Calculations on tetragonal GaYLa$_{2}$ in P4/mmm with PBEsol yield a ΔH$_{f}$ of -0.3 eV atom⁻¹.
With PBEsol, we obtain for monoclinic CoGeSTe in Cm a ΔH$_{f}$ of -0.2 eV atom⁻¹.
Calculations on trigonal Cu$_{2}$RhMg$_{3}$ in P$\bar{3}$m1 with PBEsol yield a ΔH$_{f}$ of -0.2 eV atom⁻¹.
With r2SCAN, we obtain for orthorhombic W$_{2}$NbC$_{2}$N in Amm2 a ΔH$_{f}$ of -0.5 eV atom⁻¹.